AgBr2I2In (space group P1, no. 1) by r2SCAN => highest zone-centre vibration of the computed cell 218.4 cm⁻¹
Sn3SiGe4 (space group Amm2), -0.5% biaxial strain in the (100) plane by r2SCAN => density of states within about 0.2 eV of the Fermi level 0.045 states/eV per atom, energy relative to the unstrained cell 0.527 meV/atom, mean in-plane stress, positive in tension -0.648 GPa
δ-NbNi3 by r2SCAN+SOC => density of states within about 0.2 eV of the Fermi level 0.627 states/eV per atom
Cu2CdZrS2Se2 (space group Fmm2) by MS-PBEl => hole mass (harmonic mean over directions) 1.100 m_e
HfSn3S6Se2 (space group R-3m) by GW (G0W0 from r2SCAN) => calculated band gap 1.42 eV
2H-SiC (space group P63mc) by HSE06 => calculated smallest direct gap 5.117 eV; vs experimental value: SiC (cubic, F-43m): smallest direct gap = 6.0 eV (300 K)
GeLi2PbS4 (space group I-42m, no. 121), +1.2% uniaxial strain along [001] by PBEsol => lowest optical phonon at the zone centre (negative if imaginary) 38.53 cm⁻¹, mean electronic relative permittivity 7.856, long-wavelength refractive index (mean over directions) 2.803, birefringence (extraordinary less ordinary index) 0.019
ordered Hg0.25Cd0.75Te (space group Amm2, no. 38) by PBEsol => lowest optical phonon at the zone centre (negative if imaginary) 21.11 cm⁻¹